{"compound": "La2Ir4GaSn3", "space_group": "P-4m2", "method": "DFT (r2SCAN)", "Ga 4s orbital occupancy per atom": 1.2, "occupied Ga 4s band center relative to the Fermi level [eV]": -6.61, "Ga 4p orbital occupancy per atom": 2.0, "occupied Ga 4p band center relative to the Fermi level [eV]": -3.30, "Sn 5s orbital occupancy per atom": 1.3, "occupied Sn 5s band center relative to the Fermi level [eV]": -8.16}
{"compound": "C10H10N2O2S", "space_group": "Cc, #9", "method": "r2SCAN+rVV10", "N 2p orbital occupancy per atom": 3.7, "DOS-weighted average of E − E_VBM over occupied N 2p states [eV]": -5.17, "S 3p orbital occupancy per atom": 3.8, "DOS-weighted average of E − E_VBM over occupied S 3p states [eV]": -3.00}
{"compound": "Ge2Na4Se6Yb", "space_group": "C2, #5", "method": "DFT (r2SCAN)", "Se 4p orbital occupancy per atom": 4.8, "DOS-weighted average of E − E_VBM over occupied Se 4p states [eV]": -3.70}
{"compound": "Ti8ZnSb2", "space_group": "C2/m", "method": "DFT (r2SCAN)", "Sb 5p orbital occupancy per atom": 3.8, "occupied Sb 5p band center relative to the Fermi level [eV]": -3.74}
{"compound": "Zr2As2TeSe", "space_group": "Imm2", "method": "DFT (r2SCAN)", "Zr 4d orbital occupancy per atom": 3.0, "As 4s orbital occupancy per atom": 1.6, "occupied As 4s band center relative to the Fermi level [eV]": -10.68, "As 4p orbital occupancy per atom": 3.5, "occupied As 4p band center relative to the Fermi level [eV]": -2.77, "Te 5s orbital occupancy per atom": 1.7}
{"compound": "Rb2STe3Y2", "space_group": "P3m1, #156", "method": "r2SCAN+rVV10", "Rb 4p orbital occupancy per atom": 6.0, "DOS-weighted average of E − E_VBM over occupied Rb 4p states [eV]": -11.44, "Y 4d orbital occupancy per atom": 1.8, "Te 5s orbital occupancy per atom": 1.7, "DOS-weighted average of E − E_VBM over occupied Te 5s states [eV]": -10.17, "Te 5p orbital occupancy per atom": 4.8}
{"compound": "NbMnFeGa", "space_group": "F-43m", "method": "DFT (r2SCAN)", "Ga 4s orbital occupancy per atom": 1.2, "occupied Ga 4s band center relative to the Fermi level [eV]": -7.63, "Ga 4p orbital occupancy per atom": 2.8, "occupied Ga 4p band center relative to the Fermi level [eV]": -3.34}
{"compound": "OY3Zr", "space_group": "Pm-3m, #221", "method": "DFT (r2SCAN)", "Y 4d orbital occupancy per atom": 2.0, "occupied Y 4d band center relative to the Fermi level [eV]": -1.56, "Zr 4d orbital occupancy per atom": 2.9, "occupied Zr 4d band center relative to the Fermi level [eV]": -1.11, "O 2p orbital occupancy per atom": 4.9, "occupied O 2p band center relative to the Fermi level [eV]": -5.74}
{"compound": "CoNb4Te4", "space_group": "Pbam, #55", "method": "r2SCAN+rVV10", "Co 3d orbital occupancy per atom": 7.6, "occupied Co 3d band center relative to the Fermi level [eV]": -2.77, "Nb 4d orbital occupancy per atom": 4.3, "occupied Nb 4d band center relative to the Fermi level [eV]": -2.41, "Te 5s orbital occupancy per atom": 1.8, "occupied Te 5s band center relative to the Fermi level [eV]": -11.29}
{"compound": "AgAs2CuO6", "space_group": "C2/c, #15", "method": "DFT (r2SCAN)", "Ag 4d orbital occupancy per atom": 9.9, "DOS-weighted average of E − E_VBM over occupied Ag 4d states [eV]": -2.35, "Cu 3d orbital occupancy per atom": 9.7, "DOS-weighted average of E − E_VBM over occupied Cu 3d states [eV]": -0.50, "As 4s orbital occupancy per atom": 0.6, "DOS-weighted average of E − E_VBM over occupied As 4s states [eV]": -11.35}
{"compound": "Al3Sc5Y", "space_group": "P63/mcm, #193", "method": "DFT (r2SCAN)", "Y 4d orbital occupancy per atom": 2.2, "occupied Y 4d band center relative to the Fermi level [eV]": -1.54, "Sc 3d orbital occupancy per atom": 1.8, "occupied Sc 3d band center relative to the Fermi level [eV]": -1.25, "Al 3p orbital occupancy per atom": 2.7, "occupied Al 3p band center relative to the Fermi level [eV]": -1.76}
{"compound": "CuSbY2", "space_group": "Amm2, #38", "method": "DFT (r2SCAN)", "Sb 5p orbital occupancy per atom": 3.9, "occupied Sb 5p band center relative to the Fermi level [eV]": -3.23}
{"compound": "EuGdSe2", "space_group": "R-3m, #166", "method": "r2SCAN+rVV10", "Eu 5d orbital occupancy per atom": 1.6, "Eu 4f orbital occupancy per atom": 6.9, "occupied Eu 4f band center relative to the Fermi level [eV]": -0.64, "Gd 5d orbital occupancy per atom": 2.1, "Gd 4f orbital occupancy per atom": 7.1, "occupied Gd 4f band center relative to the Fermi level [eV]": -6.32}
{"compound": "C10H9BrO5", "space_group": "P-1, #2", "method": "r2SCAN+rVV10", "C 2p orbital occupancy per atom": 2.5, "DOS-weighted average of E − E_VBM over occupied C 2p states [eV]": -5.96, "H 1s orbital occupancy per atom": 0.6, "DOS-weighted average of E − E_VBM over occupied H 1s states [eV]": -5.83, "O 2p orbital occupancy per atom": 4.3, "DOS-weighted average of E − E_VBM over occupied O 2p states [eV]": -4.96}
{"compound": "CsLuNiO3", "space_group": "Cmcm", "method": "r2SCAN+U", "Ni 3d orbital occupancy per atom": 8.2, "DOS-weighted average of E − E_VBM over occupied Ni 3d states [eV]": -3.56, "O 2p orbital occupancy per atom": 5.1, "DOS-weighted average of E − E_VBM over occupied O 2p states [eV]": -2.37}
{"compound": "C8H5NO2", "space_group": "P-1, #2", "method": "r2SCAN+rVV10", "N 2p orbital occupancy per atom": 3.5, "DOS-weighted average of E − E_VBM over occupied N 2p states [eV]": -3.10}